Calculated properties

1. Sc4Ni2AlGe4 (space group C2/m, No. 12): DFT (r2SCAN) mean interband ε2 from 800 to 2500 nm 27
2. LiZr3In4 (space group P4/mmm, No. 123): DFT (r2SCAN) mean interband ε2 from 800 to 2500 nm 23
3. Y3RhPt2In2Sn (space group Amm2, No. 38): DFT (r2SCAN) mean interband ε2 from 800 to 2500 nm 22
4. Y2ScPdGa3Ge2 (space group Amm2, No. 38): DFT (r2SCAN) mean interband ε2 from 800 to 2500 nm 27
5. Y3Pd13B2 (space group P6/mmm, No. 191): DFT (r2SCAN) mean interband ε2 from 800 to 2500 nm 42
6. Zr2VIr3 (space group P63/mmc): DFT (r2SCAN) mean interband ε2 from 800 to 2500 nm 39
7. YNi2P2 (space group I4/mmm): DFT (r2SCAN) mean interband ε2 from 800 to 2500 nm 27
8. Sr2AgSi2 (space group C2/m, No. 12): DFT (r2SCAN) mean interband ε2 from 800 to 2500 nm 11